Calculated properties

[optB88-vdW//rev-vdW-DF2] the reaction SiHCl3* → SiCl3* + H* on Ni-terminated δ-Ni2Si(100) (axes b < a < c) precovered with 5.7 Cl per nm², 1.05 nm² cell (remark: the same calculation in rev-vdW-DF2 missed its lab check on clean surfaces' barriers): activation energy from the adsorbed reactant = 0.18 eV, transition-state energy referenced to the vapor-phase reactant = -0.75 eV, TS energy shift, covered minus clean surface, gas-referenced = 0.73 eV
[RPBE//rev-vdW-DF2] migration of the cyclo[C(CHCH3)CHCHCHCH] ligand from Ir(cyclo[C(CHCH3)CHCHCHCH])(cod)* onto the Ir(211) surface, leaving Ir(cod)*, cod: 1,5-cyclooctadiene (remark: an adsorbate's ring lies on the surface, and has nearly left its metal): activation energy from the adsorbed reactant = 0.63 eV
[r2SCAN+rVV10//rev-vdW-DF2] bond cleavage in CH3OH* yielding CH3O* and H* on the (10-15) facet of Ru after preadsorption of 1.8 C5H4Et per nm², 1.69 nm² cell (remark: the same calculation in rev-vdW-DF2 missed its lab check on clean surfaces' barriers): activation energy from the adsorbed reactant = 0.49 eV, E_TS − E(separately adsorbed products) = 1.66 eV
[rev-vdW-DF2] elementary step SiH2Cl2* → SiHCl2* + H* on the Co/Si-terminated CoSi(100) surface precovered by 1.3 iPr-amd nm⁻², 1.56 nm² cell, iPr-amd: N,N'-diisopropylacetamidinate (remark: this method missed its lab check on clean surfaces' barriers; it may split as it lands): activation energy from the adsorbed reactant = 0.26 eV
[optB88-vdW//rev-vdW-DF2] Al(acac)(CH3)(ads) → Al(CH3)(ads) + acac(ads) on Mo(111), acac: acetylacetonate (remark: the same calculation in rev-vdW-DF2 missed its lab check): activation energy from the adsorbed reactant = 1.52 eV
[RPBE//rev-vdW-DF2] reaction Hf(HN(CH3)2)(N(CH3)2)3(NH2)* → Hf(N(CH3)2)3(NH2)* + HN(CH3)2* on Hf/N-terminated HfN(100): activation energy from the adsorbed reactant = 0.31 eV
[optB88-vdW//rev-vdW-DF2] cleavage of hydrogen from surface-bound SiHBr, with SiBr and H both staying adsorbed, on Mo5Si3(110) terminated by silicon (remark: the same calculation in rev-vdW-DF2 missed its lab check): activation energy from the adsorbed reactant = 0.64 eV
[optB88-vdW//rev-vdW-DF2] reaction Co(tmeda)Cl2* → CoCl2* + tmeda* on Si-terminated CoSi2(111) precovered with 6.1 I per nm², 1.49 nm² cell, tmeda: tetramethylethylenediamine (remark: the same calculation in rev-vdW-DF2 missed its lab check on clean surfaces' barriers; an adsorbed state may be short-lived; the layer rearranges into a higher form than its reference, and a lower one may exist; the search may have missed a lower arrangement of the layer; getting through the layer probably has a higher barrier): activation energy from the adsorbed reactant = 0.58 eV
[rev-vdW-DF2] surface reaction Hacac(ads) → acac(ads) + H(ads) on Rh(100), Hacac: acetylacetone (enol), acac: acetylacetonate (remark: this method missed its lab check): activation energy from the adsorbed reactant = 0.92 eV, transition-state energy referenced to the vapor-phase reactant = -1.21 eV
[r2SCAN+rVV10//rev-vdW-DF2] CH2C(CH)N* → CH2CCH* + N* on Al/Cu-terminated θ-CuAl2(101) (remark: the same calculation in rev-vdW-DF2 missed its lab check; the surface itself rearranges): activation energy from the adsorbed reactant = 1.03 eV
[r2SCAN+rVV10//rev-vdW-DF2] the reaction CH2CH* → CH2C* + H* on Si-terminated HfSi(210) (axes b < c < a) (remark: the same calculation in rev-vdW-DF2 missed its lab check): activation energy from the adsorbed reactant = 0.93 eV
[optB88-vdW//rev-vdW-DF2] dissociation of adsorbed Si2H6 into adsorbed SiH3SiH2 and H on the Br-covered, Si-terminated TaSi2(10-12) surface (7.9 Br nm⁻²), 1.53 nm² cell (remark: the same calculation in rev-vdW-DF2 missed its lab check on clean surfaces' barriers; the surface itself rearranges; it may split as it lands; the layer has a lower arrangement that the search missed; the saddle has no imaginary mode on a rigid slab; the layer rearranges into a higher form than its reference, and a lower one may exist; may include a further rebuilding of the surface; DFT didn't follow the whole path): activation energy from the adsorbed reactant = 1.16 eV